[r²SCAN] FeCo2Ir2 [P63/mmc]: mean atomic volume = 12.6 Å^3/atom
[HSE06] Li4MnO4F [I-4, tetragonal]: computed direct band gap = 3.68 eV